Calculated properties

We ran PBEsol on the band of the bend of OH bonded to Si (mixed with the Si-O stretch of OH bonded to Si; motion of the slab's own bonds; the 2nd highest in wavenumber of 3 such; one mode per cell) at the reacting site before the step B-O-H* + HfCl4 → B-O-HfCl3* + HCl (earlier: BCl3 binds at O-H and loses Cl as HCl, then H2O replaces the grafted group's Cl with OH, releasing HCl (twice)) on low-cristobalite SiO2(101) (single-silanol coverage: 4.9 nm⁻²) (cell area 1.6 nm²) (remark: not checked against measurements) and found that its integrated IR absorption intensity per cell, polarised along the surface normal is 190 km/mol.
We ran rev-vdW-DF2 on the band of the Si-H stretch of SiH bonded to three Si (2 modes per cell) beside the reacting site before the step SiH3CH3(g) → SiH3* + CH3* (at two bonded surface atoms (bare Si and bare Si)) on otherwise H-terminated Si(110) (cell area 1.3 nm²) (remark: not checked against measurements) and found that its integrated IR absorption intensity per cell, polarised along the surface normal is 15 km/mol.